* gas-phase reaction Ru(C2H5)Cp(CO)2 + SiH3OH → Ru(OSiH3)Cp(CO)2 + C2H6, second reactant: a molecular model of a lone silanol, in its smallest model; surface modeled: silica: ωB97M-V//ωB97X-D3(BJ) (remark: not checked against measurements) singlet TS enthalpy at 298 K with respect to the isolated reactants (step 1 of 2) 147.8 kJ mol⁻¹
* the gas-phase ligand exchange TaH3Cp2 + AlH3 → TaH4Cp + AlH2Cp: ωB97M-V//ωB97X-D3(BJ) (remark: not checked against measurements; part of the path wasn't followed, so the barrier may be higher) singlet TS enthalpy at 298 K with respect to the isolated reactants (step 1 of 2) 37.1 kJ mol⁻¹
* gas-phase reaction Ta(NH2)Br4 + NH3 → Ta(NH2)2Br3 + HBr: ωB97M-V//ωB97X-D3(BJ) (remark: this method missed its lab check on activation energies) singlet TS enthalpy at 298 K with respect to the isolated reactants (step 1 of 2) 22.9 kJ mol⁻¹
* the gas-phase oxidative addition RhCp + PH3 → RhH(PH2)Cp: ωB97M-V//ωB97X-D3(BJ) (remark: this method missed its lab check on activation energies; one step's saddle wasn't found in DFT) relative enthalpy of the triplet transition state for step 2 of 2 at 298 K (separated reactants = 0) -97.9 kJ mol⁻¹
* the gas-phase protolysis Ru(C2H5)Cp(CO)2 + CH3OH → Ru(CH3O)Cp(CO)2 + C2H6: PW6B95-D3(BJ)//ωB97X-D3(BJ) (remark: the same calculation in ωB97M-V missed its lab check on activation energies; part of the path wasn't followed, so the barrier may be higher) singlet TS enthalpy at 298 K with respect to the isolated reactants (step 2 of 2) 64.5 kJ mol⁻¹
* the gas-phase oxygen transfer RuH2(PF3)3 + N2O → RuH2(O)(PF3)3 + N2: PBE0-D3(BJ)//ωB97X-D3(BJ) (remark: the same calculation in ωB97M-V missed its lab check on activation energies; a far lower saddle may exist) relative enthalpy of the triplet transition state for step 1 of 2 at 298 K (separated reactants = 0) 178.4 kJ mol⁻¹
* gas-phase reaction CoCp(CO)2 + Si(OCH3)(OSiH3)3 → Co(CH3O)(CO)2 + Si(OSiH3)3(cyclo[CHCHCHCHCH]), second reactant: a molecular model of a methoxy group; surface modeled: silica: ωB97M-V//ωB97X-D3(BJ) (remark: not checked against measurements; a lower saddle may exist) relative enthalpy of the triplet transition state for step 2 of 2 at 298 K (separated reactants = 0) 138.5 kJ mol⁻¹
* gas-phase ligand exchange Ir(acac)(cod) + AlI3 → Ir(cod)I + Al(acac)I2, acac: acetylacetonate, cod: 1,5-cyclooctadiene: PW6B95-D3(BJ)//ωB97X-D3(BJ) (remark: not checked against measurements) singlet TS enthalpy at 298 K with respect to the isolated reactants (step 2 of 2) -134.6 kJ mol⁻¹
* ligand-exchange pathway from Nb(CH3)3F2 + Al(CH3)3 to Nb(CH3)4F + Al(CH3)2F in the gas phase: ωB97M-V//ωB97X-D3(BJ) (remark: not checked against measurements) singlet TS enthalpy at 298 K with respect to the isolated reactants (step 2 of 2) 10.2 kJ mol⁻¹
* the gas-phase ligand exchange Mo(N(CH3)2)4 + AlH3 → MoH(N(CH3)2)3 + AlH2(N(CH3)2): r2SCAN-D4//ωB97X-D3(BJ) (remark: not checked against measurements) singlet TS enthalpy at 298 K with respect to the isolated reactants (step 1 of 2) -15.4 kJ mol⁻¹
* the gas-phase ligand exchange Mo(CH2CHCH2)4 + BH3 → MoH(CH2CHCH2)3 + BH2CH2CHCH2: PBE0-D3(BJ)//ωB97X-D3(BJ) (remark: not checked against measurements) singlet TS enthalpy at 298 K with respect to the isolated reactants (step 1 of 2) 34.2 kJ mol⁻¹
* the gas-phase addition OsO4 + BCl3 → OsO3(BCl2O)Cl: PBE0-D3(BJ)//ωB97X-D3(BJ) (remark: not checked against measurements; DFT didn't confirm the whole path) singlet TS enthalpy at 298 K with respect to the isolated reactants (step 1 of 2) 24.9 kJ mol⁻¹
* gas-phase ligand exchange Ru(MeCp)2 + AlCl3 → Ru(MeCp)Cl + Al(MeCp)Cl2: PW6B95-D3(BJ)//ωB97X-D3(BJ) (remark: not checked against measurements) singlet TS enthalpy at 298 K with respect to the isolated reactants (step 1 of 2) 42.0 kJ mol⁻¹
* gas-phase abstraction Ir(acac)(CO)2 + O → Ir(CH3C(O)CHC(CH2)O)(CO)2 + OH, acac: acetylacetonate: r2SCAN-D4//ωB97X-D3(BJ) (remark: the same calculation in ωB97M-V missed its lab check on activation energies) relative enthalpy of the triplet transition state for step 2 of 2 at 298 K (separated reactants = 0) -23.5 kJ mol⁻¹
* ligand-exchange pathway from ZrCl4 + BBr3 to ZrBrCl3 + BBr2Cl in the gas phase: ωB97M-V//ωB97X-D3(BJ) (remark: not checked against measurements) singlet TS enthalpy at 298 K with respect to the isolated reactants (step 1 of 2) 7.3 kJ mol⁻¹
* the gas-phase protolysis Mo((CH3)3CN)2Cl2 + N2H4 → Mo((CH3)3CN)2(NH2NH)Cl + HCl: PW6B95-D3(BJ)//ωB97X-D3(BJ) (remark: the same calculation in ωB97M-V missed its lab check on activation energies) singlet TS enthalpy at 298 K with respect to the isolated reactants (step 1 of 2) 2.3 kJ mol⁻¹